We ran LAK on TaAg$_2$SbO$_6$ (No. 148) and found that its hole mass (harmonic mean over directions) is 1.998 m_e.
When TiAl$_2$SrO$_6$ (No. 123) is calculated with TPSS, the hole mass (harmonic mean over directions) is 0.653 m_e.